Ba2PtPd (P21/m), (010) surface, 6.9 Å film / HSE06 (remark: doubtful: it includes the strain energy of another functional's geometry) / surface formation energy 0.54 J/m2
Cr2Ag2SbS6 (C2/m) / PBEsol+SOC / total magnetic moment per atom 0.45 μB per atom
SiC2N4 (Pn-3m) / sX-LDA / calculated largest E_g near the Fermi energy 4.926 eV / calculated energy gap between occupied and unoccupied states 4.926 eV
Co5Se8 (I-4m2) / LDA / N(E) within ~0.4 eV of E_F 0.731 states/eV per atom